{"compound": "amorphous In-Ga-Zn oxide (In:Ga:Zn = 5:1:3)", "system": "O atom (bonded to 3 In and 1 Zn; to 4 In and 1 Zn without the defect; 2.68 Å from the defect) at interstitial H (charge -1; as H on metal; nearest metals In at 1.8 Å, In at 2.0 Å, Zn at 2.5 Å, Zn at 2.7 Å and In at 2.9 Å)", "method": "r²SCAN", "remark": "not checked against measurements; a learned potential made the glass; usually not the lowest form at this charge; without the cell's charged background, about 0.2 eV higher per unit of positive charge; with the core hole its sign may differ", "initial-state O 1s core-level binding energy shift relative to the O average in the defect-free film [eV]": -0.31, "initial-state O 1s core-level binding energy shift relative to the same atom in the defect-free structure [eV]": -0.30}
{"compound": "SiH3CH3 adsorbed on Ni/Si-terminated NiSi(111) precovered with 1.9 (Cp) per nm²", "system": "1.54 nm² cell", "method": "r2SCAN+rVV10//rev-vdW-DF2", "remark": "the same calculation in rev-vdW-DF2 missed its lab check on clean surfaces; an adsorbed state may be short-lived; the clean surface's cell may differ in width", "change in adsorption energy relative to the clean surface (positive = weaker binding) [eV]": 0.07}
{"compound": "SiO₂(101) (α-cristobalite, 4.9 OCH₃ nm⁻²)", "system": "surface O atom (bonded to Si, and to In of the adsorbate; 1.2 Å below the adsorbate-free surface's top heavy atom) beside reacted InMe3 (split into C2H6In (on O) and C2H6 (with CH3 from the slab, with no bond to the surface)), adsorption density 0.61 nm⁻²", "method": "r2SCAN on r2SCAN+rVV10 geometries", "remark": "other products may be lower", "Bader effective charge of oxygen in the ground state [e]": -1.50, "net Bader charge of the core-ionized oxygen atom, core-hole charge included [e]": -0.85}
{"compound": "the reaction W(C6H6)2(g) + 2 SiCl4(g) + 4 H2(g) → WSi2(s) + 2 C6H6(g) + 8 HCl(g)", "method": "optB88-vdW//rev-vdW-DF2", "remark": "this method missed its lab check, putting depositions too far uphill", "free energy change of the reaction at 300 °C, 1 bar of each gas [eV]": 0.22, "free energy change of the reaction at 400 °C, 1 bar of each gas [eV]": -0.25}
{"compound": "cuprite (Cu₂O)", "system": "Hᵢ, total spin moment of 0 μB in the +1 charge state and 1 μB in the 0 charge state, with a metastable structure in the +1 charge state", "method": "HSE", "remark": "such values missed their lab check", "luminescence band width at 0 K for capture of an electron by the defect with charge +1 [eV]": 0.15, "spectral width of the emission at T = 0 K (h⁺ capture, initial q = 0) [eV]": 0.15}
{"compound": "Cu-for-Ni substitution at the coincidence interface of Ta-terminated TaN(0001) (WC structure type) on Pnma NiSi(010)", "system": "Γ = 1/1.42 atoms/nm², 5:19 interface supercell, twisted by 7.4°, TaN lattice strained 3.5% and -3%", "method": "r²SCAN", "remark": "not checked against measurements; an idealized interface, with no sites tried inside the TaN; the host has moments that may be an artifact; the conductor would break within itself first", "bulk-to-surface segregation energy (substitutional in NiSi to the TaN fracture face, negative when the surface is preferred) [eV]": -0.31}
{"compound": "reaction Cu(P(CH3)3)(Cp)* → Cu(cyclo[CCHCHCHCH])(P(CH3)3)* + H* on Al/Cu-terminated θ-CuAl2(101)", "method": "harmonic transition-state theory on r2SCAN+rVV10//rev-vdW-DF2", "remark": "the same calculation in rev-vdW-DF2 missed its lab check on barriers", "log10 of the backward rate constant in site⁻¹ s⁻¹ at 300 °C and unit coverages": 1.1, "log10 of the reactive sticking coefficient at 300 °C": 0.0}
{"compound": "reactant complex of the gas-phase ligand exchange Ti(N(CH3)2)3Cp + Al(CH3)3 → Ti(N(CH3)2)2(CH3)Cp + Al(N(CH3)2)(CH3)2", "system": "2S+1 = 1", "method": "PBE0-D3(BJ)//ωB97X-D3(BJ)", "remark": "not checked against measurements", "enthalpy relative to the separated reactants at 298 K [kJ mol⁻¹]": -85.2}
{"compound": "CHNH₂* → CNH₂* + H* on the Al-terminated NiAl(100) surface", "method": "RPBE//rev-vdW-DF2", "remark": "not checked against measurements", "reaction energy at infinite separation of the adsorbed species [eV]": 0.71}
{"compound": "near-interface O vacancy in a-SiO₂/β-Ga₂O₃(010)", "system": "2.4 Å into the β-Ga₂O₃ layer from interface 1, site with 4 gallium neighbours", "method": "r²SCAN", "remark": "one site in one model; a metastable level in HSE06; the same calculation in HSE06 missed its lab check", "(+2/+1) charge transition level above the VBM of β-Ga₂O₃ [eV]": 2.75, "(+1/0) charge transition level above the VBM of β-Ga₂O₃ [eV]": 2.09}
{"compound": "PtSi", "space_group": "Pnma", "system": "freestanding (100) thin film (t = 1.68 nm), 24 atomic layers, Si termination top and bottom, bulk-truncated d12(Si–Pt) = 0.96 Å", "method": "PBEsol on rescaled r2SCAN geometries", "remark": "not checked against measurements", "energy per atom relative to the bulk crystal at 0 K [eV per atom]": 0.192, "excess energy per unit nominal surface area at 0 K [J m-2]": 1.73}
{"compound": "perovskite SrHfO3 with 2 Sn for Hf in 8 formula units", "system": "one quasi-random cell, stress-free, space group P21/m", "method": "GGA-PBEsol", "remark": "not checked against measurements", "lowest Γ-point optical phonon frequency (40-atom cell, no LO-TO splitting) [1/cm]": 67, "maximum optical phonon frequency at Γ (40-atom cell, LO–TO splitting neglected) [1/cm]": 805}
{"compound": "(111)-oriented TiN with O on every N site of the next growth layer and H attached to one of every three such O atoms", "system": "Zn atom (in C2H5Zn; bonded to C, and to 3 O of the surface) of the adsorbed product of the step O-H* + ZnEt2 → O-ZnEt* + C2H6, adsorption density 1.08 nm⁻²", "method": "r2SCAN ΔSCF on r2SCAN+rVV10 geometries", "remark": "not checked against measurements; an idealized termination; the product may have lower forms", "work-function-corrected Zn 2p3/2 core-level shift relative to Zn bonded to 2 C in gaseous ZnEt2 (adsorbate-free surface Φ added) [eV]": -2.53, "initial-state part of the Zn 2p3/2 shift (relative to Zn bonded to 2 C in gaseous ZnEt2, after adding the adsorbate-free surface's work function) [eV]": -0.85, "final-state (screening) part of the Zn 2p3/2 shift (relative to Zn bonded to 2 C in gaseous ZnEt2, after adding the adsorbate-free surface's work function) [eV]": -1.68}
{"compound": "In-Ga-Zn oxide (amorphous, 4:1:1 metal atomic ratio)", "system": "O atom (neighbours Ga at 1.85 Å (which has 4 O), In at 2.06 Å (5 O), In at 2.14 Å (5 O); 2.33 Å from the defect) at an O vacancy (charge +2; the missing O was bonded to 2 In and 1 Ga; nearest metals In at 2.5 Å, Ga at 2.6 Å, In at 2.6 Å, In at 3.2 Å and In at 3.5 Å), 1 eV line broadening, absolute energy scale set by the measured peak of ZnO", "method": "LAK with a full core hole on r2SCAN geometries", "remark": "not checked against measurements; a learned potential made the glass", "O K-edge XAS peak cross-section (1st of 3 peaks) [Mb]": 1.27, "σ_peak (O K-edge, 2nd of 3 peaks) [Mb]": 0.64, "photoabsorption cross-section σ at the 3rd of 3 O K-edge peaks [Mb]": 0.44}
{"compound": "bilayer of HfSSe (S-Hf-Se from the bottom) in AbC BaC stacking", "system": "sites labeled bottom to top, uppercase for anions and lowercase for cations", "method": "rev-vdW-DF2", "remark": "not checked against measurements; sensitive to the choice of valence shells", "relative energy ΔE (reference: AbC AcB stacking) [meV per unit cell]": -4.14, "vdW gap d_vdW (atomic plane to atomic plane) [angstrom]": 3.072}
{"compound": "vapor-phase oxidative addition (OA) step Mo(CH₂CHCHCH₂)₂ + SiH₂Cl₂ → Mo(CH₂CHCHCH₂)₂(SiH₂Cl)Cl", "method": "r2SCAN-D4//ωB97X-D3(BJ)", "remark": "the same calculation in ωB97M-V missed its lab check on transition metals' reaction enthalpies", "molar reaction enthalpy ΔrH at T = 298 K [kJ mol⁻¹]": -122.6}